When SrAu₆Ge₃ (space group R3) is calculated with r²SCAN, the unscreened plasma energy of free electrons is 3.63 eV, the least unscreened plasma energy over polarisations is 3.51 eV, the lowest plasmon is 11.26 eV, the plasmonic quality −ε1/ε2 at 633 nm is 0.04, the sunlight absorbed by an opaque piece is 39 % and the daylight through a 10 nm film is 22 %.